formula, symmetry, experiment, method, result
Ca2Ag2F7, C2/m, -, r²SCAN, resistivity times mean free path along worst axis 736 ×10⁻¹⁶ Ω m²; spin polarisation of current -100 %
LiMgGe, "Pmmn, No. 59", -, r²SCAN, nearest neighbours (Li–Ge) 2.67 Å; nearest neighbours (Mg–Ge) 2.77 Å
Y3CuGa12, P4/mmm, -, r²SCAN, mean Bader basin volume (Y) 15.4 Å³; mean Bader basin volume (Cu) 14.0 Å³; mean Bader basin volume (Ga) 19.4 Å³
Cs5Au2OI, "Immm, No. 71", -, r2SCAN+rVV10, hole mass (along a) 0.35 m_e
Nb6RuPd, "I4/mmm, No. 139", -, r²SCAN, resistivity times mean free path along worst axis 17.3 ×10⁻¹⁶ Ω m²
Nb, P63/mmc, "Nb (Im-3m): plasma energy = 7.21 eV (from infrared Drude fit, optical)", r²SCAN, unscreened plasma energy of free electrons 3.14 eV; least unscreened plasma energy over polarisations 2.85 eV; lowest plasmon 20.32 eV; sunlight absorbed by an opaque piece 36 %; daylight through a 10 nm film 12 %; width of hyperbolic range 0.00 eV
CuOsF6, "R-3, No. 148", -, r²SCAN, energy above hull 9 meV/atom; cohesive energy 4.03 eV/atom; density 6.01 g/cm³; formation energy with spin-orbit coupling -1.879 eV/atom
FeAl2Br8, "C2/m, No. 12", -, r2SCAN+U+rVV10 shifted to the HSE06 gap, onset of direct absorption at 1 per μm 4.10 eV; calculated onset above band gap 0.11 eV; onset of direct absorption at 10 per μm 4.81 eV; direct absorption at 589 nm 0.00 per μm; efficiency of an ideal solar cell 0.5 μm thick by direct absorption 0.0 %
FrRb2Au3, P4/mmm, -, r²SCAN, electron density of states mass 0.52 m_e; effective density of conduction states at 300 K 9.5e+18 per cm³; distance to the next conduction band 1.10 eV; hole mass 0.23 m_e; hole density of states mass 0.21 m_e; effective density of valence states at 300 K 2.5e+18 per cm³
DyAlGe, Cmcm, -, r²SCAN, unscreened plasma energy of free electrons 4.22 eV; least unscreened plasma energy over polarisations 3.37 eV; lowest plasmon 15.61 eV; sunlight absorbed by an opaque piece 45 %; daylight through a 10 nm film 21 %; width of hyperbolic range 0.00 eV
NaTcCl4, "P-1, No. 2", -, r2SCAN+rVV10 shifted to the HSE06 gap, onset of direct absorption at 1 per μm 3.00 eV; calculated onset above band gap 0.05 eV; onset of direct absorption at 10 per μm 3.01 eV; direct absorption at 589 nm 0.00 per μm; efficiency of an ideal solar cell 0.5 μm thick by direct absorption 4.3 %
Mg2Ag5Ga2, "C2/c, No. 15", -, r²SCAN, nearest neighbours (Ag–Ga) 2.68 Å; nearest neighbours (Mg–Ag) 2.75 Å
Fr2MnCl4, "I4/mmm, No. 139", -, r2SCAN+U+rVV10, energy of formation -2.03 eV/atom
Y3Ir4Sn4, "Immm, No. 71", -, r²SCAN, states at Fermi level with spin-orbit coupling 0.52 per eV per atom
CaCrB3O7, "Cmme, No. 67", -, r2SCAN+U shifted to the HSE06 gap, refractive index at 589 nm (along a) 1.77; refractive index at 589 nm (along b) 1.83; refractive index at 589 nm (along c) 1.88
C8H24FeGe4N2S10, "I-4, No. 82", -, r2SCAN+rVV10, bulk over shear modulus 1.95; longitudinal sound speed 3.83 km/s; transverse sound speed 2.12 km/s; mean sound speed 2.36 km/s; Debye temperature 301 K; minimum lattice thermal conductivity 0.82 W/(m K)